Computed values

r2SCAN+rVV10 predicts that a single Mo adatom on Co(0001) with Bi in a quarter of its top layer (remark: this method missed its lab check on metal adatoms; the adatom is metastable, as it's lower once it enters or rearranges the surface; the added element's arrangement is assumed) has an adsorption energy from the free atom (negative if bound) of -3.123 eV.

PBEsol gives a single Cu adatom on Cu(111) with 25% of the surface-layer atoms replaced by Mn (remark: the same calculation in r2SCAN+rVV10 missed its lab check on metal adatoms; the added element's arrangement is assumed) an adsorption energy from the free atom (negative if bound) of -3.262 eV.